Calculated properties

According to BEEF-vdW, hexagonal Sr$_3$Cu$_2$AgZn$_3$ (P$\bar{6}$2c) (remark: doubtful: it includes the strain energy of another functional's geometry) has an energy relative to the composition-weighted average of SrAgZn and SrCuZn in their P$\bar{6}$2m forms of -0.288 meV/atom.